DFT results

- GeLa3N2 (space group I4/mmm, #139): GGA-PBEsol ΔH_f -1.1 eV per atom
- CoNi8Pt2 (space group C2/m, #12), -0.5% biaxial strain in the (010) plane: HSE mean density of states in a window of roughly ±0.4 eV centred on E_F 0.357 states/eV per atom, spin polarization P close to the Fermi level -38.96 %, maximum local spin moment 2.162 Bohr magnetons
- BaZnPb2 (space group I4/mmm), +1% uniaxial strain along [110]: GGA-PBEsol calculated electronic band gap 0.0 eV
- PdCo2Pt5Ni2 (space group P2/m), -1% uniaxial strain along [100]: r²SCAN a-axis lattice constant 4.564 Å, b lattice parameter 2.715 Å, c lattice constant 11.05 Å, density 16.07 g cm⁻³, average nearest-neighbor distance ⟨d_NN⟩ 2.617 Å, shortest center-to-vertex distance in the Ni coordination polyhedron 2.622 Å